Calculated properties

monoclinic InTe (indium(II) telluride) [No. 12] by PBE+D3(BJ) -> shortest distance from Te to its first shell of neighbours 2.905 Å, longest distance from Te to its first shell of neighbours 2.930 Å
monoclinic PdTeSe [No. 14] by DFT-PBE -> shortest distance from Te to its first shell of neighbours 2.682 Å, longest distance from Te to its first shell of neighbours 2.830 Å
monoclinic Cd4SeTe3 [No. 8] by DFT-r2SCAN -> shortest distance from Te to its first shell of neighbours 2.808 Å, longest distance from Te to its first shell of neighbours 2.851 Å
Pb8Se7Te [C2/m] by DFT-r2SCAN -> shortest distance from Te to its first shell of neighbours 3.195 Å, longest distance from Te to its first shell of neighbours 3.200 Å